First-principles data

| compound | space group | system | theory | MLIP energy barrier for magnesium migration via the vacancy mechanism [eV] | activation energy for magnesium migration in all three dimensions by the vacancy mechanism, from a machine-learned interatomic potential [eV] |
|---|---|---|---|---|---|
| orthorhombic Mg2PtO4 | Imma | ion: Mg, by: vacancy | the learned potential PET-MAD (on structures that it relaxed and DFT didn't) | 0.53 | 1.90 |